Calculated properties

Task: estimate the harmonic transition-state theory on optB88-vdW//rev-vdW-DF2 result for H loss from cyclo[C(CH2CH3)CCHCHCH]* to the surface, giving cyclo[C(CHCH3)CCHCHCH]* + H*, on Ru(10-15) (remark: the same calculation in rev-vdW-DF2 missed its lab check on barriers).
Answer: log₁₀ of the forward rate constant kf (s⁻¹) at 200 °C 8.5, log₁₀ of the forward rate constant kf (s⁻¹) at 300 °C 9.2, log₁₀ of the forward rate constant kf (s⁻¹) at 400 °C 9.8 and log10 of the backward rate constant in site⁻¹ s⁻¹ at 300 °C and unit coverages 5.8